First-principles data

- As1 Ba1 Ga1 Rh2 (I4mm, no. 107): DFT-LDA density of states N(E) averaged over approximately EF ± 0.2 eV 0.300 states/eV per atom